r2SCAN molecular dynamics run on hydroxylated α-Al2O3(0001), with 15.3 bridging OH per nm², then modified (added HCl: 0.7 per nm²), recoil ejection of Cl from the surface, kick along the outward normal to the Cl atom, which has no covalent bonds to the surface and is outermost, 1.37 nm² cell at 0 K (remark: not checked against measurements; it's an ion on the surface but leaves neutral, so this includes moving an electron; from the kinematics of one elastic head-on hit from behind, so not a sputtering threshold) finished: minimum He ion energy to give the threshold recoil = 15.9 eV, minimum Ne ion energy to give the threshold recoil = 6.28 eV, minimum Ar ion energy to give the threshold recoil = 5.83 eV, minimum Kr ion energy to give the threshold recoil = 6.95 eV, minimum Xe ion energy to give the threshold recoil = 8.67 eV, minimum electron energy to give the threshold recoil = 86.5 keV
r2SCAN molecular dynamics run on initially bare cubic TaN(100), then modified (added O: 7.8 per nm²), recoil ejection of O from the surface, outermost O atom with 2 O-Ta bonds to the surface, recoil along the outward surface normal, 0.77 nm² cell, 0 K (remark: not checked against measurements; r2SCAN probably overstates the slab's magnetism; from the kinematics of one elastic head-on hit from behind, so not a sputtering threshold) finished: minimum He ion energy to give the threshold recoil = 16.5 eV, minimum Ne ion energy to give the threshold recoil = 10.7 eV, minimum Ar ion energy to give the threshold recoil = 12.9 eV, minimum Kr ion energy to give the threshold recoil = 19.6 eV, minimum Xe ion energy to give the threshold recoil = 27.2 eV, minimum electron energy to give the threshold recoil = 71.9 keV
r2SCAN molecular dynamics run on (110) surface of molybdenum, initially bare, with 10.7 hydrogen atoms added per square nanometer, recoil ejection of Mo from the surface, θ = 0° kick along the outward normal to Mo, anchored by 10 Mo-Mo and 3 Mo-H bonds, 1.06 Å below the highest atom, 0.84 nm² cell, 0 K (remark: this method missed its lab check on differences between elements' cohesive energies; it probably has to squeeze past another atom; from the kinematics of one elastic head-on hit from behind, so not a sputtering threshold) finished: minimum He ion energy to give the threshold recoil = 54.8 eV, minimum Ne ion energy to give the threshold recoil = 14.7 eV, minimum Ar ion energy to give the threshold recoil = 10.1 eV, minimum Kr ion energy to give the threshold recoil = 8.46 eV, minimum Xe ion energy to give the threshold recoil = 8.63 eV, minimum electron energy to give the threshold recoil = 288 keV
r2SCAN molecular dynamics run on fluorinated bixbyite In2O3(111), with 3.4 bridging F per nm², recoil ejection of O from the surface, kick along the outward normal to the O atom, which has 3 O-In bonds to the surface and lies 0.63 Å below the highest atom, 1.78 nm² cell at 0 K (remark: not checked against measurements; from the kinematics of one elastic head-on hit from behind, so not a sputtering threshold) finished: minimum He ion energy to give the threshold recoil = 10.6 eV, minimum Ne ion energy to give the threshold recoil = 6.87 eV, minimum Ar ion energy to give the threshold recoil = 8.30 eV, minimum Kr ion energy to give the threshold recoil = 12.6 eV, minimum Xe ion energy to give the threshold recoil = 17.5 eV, minimum electron energy to give the threshold recoil = 47.2 keV